compound	space group	functional	mean atomic volume [Å³/atom]
YAlO2S	P4mm	LAK	14.9
ScHOSe	P2$_1$/m, no. 11	PBEsol	13.9